First-principles data

* (111) PbSe$_{2}$ surface (space group Pa-3), terminated by a half layer of Pb over Se, from the bulk band edges: r²SCAN+rVV10 E$_{vac}$ − E$_{VBM}$ 3.58 eV
* (001) NaLiCO$_{3}$ surface (space group P1), terminated by Li over Li and O, from the bulk band edges: DFT (r2SCAN) E$_{vac}$ − E$_{VBM}$ 5.44 eV
* AgMgNiF6 (space group C2/c), (001) surface, ending in 3 F over MgNi, from the bulk band edges: r²SCAN+U E$_{vac}$ − E$_{VBM}$ 9.49 eV
* (101) AgCuGa$_{2}$Se$_{4}$ surface (space group I-4), terminated by Se over Ga, Se and Ga, from the bulk band edges: hybrid DFT (HSE06) E$_{vac}$ − E$_{VBM}$ 5.86 eV
* CrV3O9 (space group C2/c), (100) surface, ending in half a plane of Cr over O, from the bulk band edges: hybrid DFT (HSE06) E$_{vac}$ − E$_{VBM}$ 7.88 eV
* defect chalcopyrite ZnGa2Se4 (space group I-4), (100) surface, ending in half a plane of Se over ZnGa2, from the bulk band edges: hybrid DFT (HSE06) E$_{vac}$ − E$_{VBM}$ 7.00 eV
* (001) Sr$_{2}$ZnN$_{2}$ surface (space group I4/mmm), terminated by Sr over N, from the bulk band edges: DFT (r2SCAN) (remark: The ionisation energy lies outside the usual range, so it may be wrong) E$_{vac}$ − E$_{VBM}$ 1.66 eV
* (001) NbSbF$_{10}$ surface (space group P-1), terminated by F over F and F, from the bulk band edges: r²SCAN+rVV10 E$_{vac}$ − E$_{VBM}$ 10.69 eV